{"formula": "Ga2Se3S2", "sg": "Cm, no. 8", "xc": "MACE-MPA-0+D3(BJ) (machine-learned potential)", "remark": "doubtful: the cell and its end members may not have kept one structure", "ΔE_mix vs. C2/m Ga2Se5 and C2/m Ga2S5 [meV per atom]": 32.09}